We ran r2SCAN on triclinic BaZn2(BO3)2 [P-1] and found that its C24 is -29.6 GPa, its C25 is 2.8 GPa, its C26 is -9.6 GPa, its C34 is -10.9 GPa, its C35 is 6.6 GPa and its C36 is 5.2 GPa. We ran r²SCAN+U on CaCoSi2O6 [C2/c] and found that its C11 is 213 GPa, its C12 is 86.2 GPa, its C13 is 68.4 GPa, its C22 is 172 GPa, its C23 is 72.8 GPa and its C33 is 275 GPa. When monoclinic Ca2Mg3Pt2Ga [Cm] is calculated with r2SCAN, the C11 is 74.9 GPa, the C12 is 36.3 GPa, the C13 is 31.9 GPa, the C22 is 92.3 GPa, the C23 is 56.3 GPa and the C33 is 89.4 GPa. We ran r²SCAN+rVV10 on C28H28N4O2S2 [P-1] and found that its C44 is 12.1 GPa, its C55 is 2.7 GPa, its C66 is 5.1 GPa, its C14 is 2.4 GPa, its C15 is -0.3 GPa and its C16 is 0.1 GPa. When tetragonal Au2Se [P4/nmm] is calculated with r²SCAN+rVV10, the C11 is 88.0 GPa, the C12 is 30.7 GPa, the C13 is 19.9 GPa, the C33 is 32.5 GPa, the C44 is 5.0 GPa and the C66 is 29.7 GPa. When orthorhombic Mg6Pd5Cu [Immm] is calculated with r2SCAN, the C11 is 166 GPa, the C12 is 89.6 GPa, the C13 is 40.2 GPa, the C22 is 114 GPa, the C23 is 89.5 GPa and the C33 is 166 GPa. We ran r2SCAN on half-Heusler ZrIrAs and found that its C11 is 246 GPa, its C12 is 132 GPa and its C44 is 76.0 GPa. We ran r2SCAN on tetragonal Zr2NiRu [P4/mmm] and found that its C11 is 272 GPa, its C12 is 106 GPa, its C13 is 114 GPa, its C33 is 244 GPa, its C44 is 57.5 GPa and its C66 is 55.7 GPa.